First-principles data

r²SCAN+rVV10 predicts that initially bare bixbyite Y2O3(111), after adsorbing 6.2 HCl per nm² (1.94 nm² cell) (remark: a rebuilt layer, which a real surface needn't reach; from a provisional projection) has a bond-averaged Cl-Y ICOHP for added Cl atoms with Y coordination number 3 of -2.26 eV and a mean ICOBI per Cl–Y bond, added Cl with 3 Y neighbors of 0.32.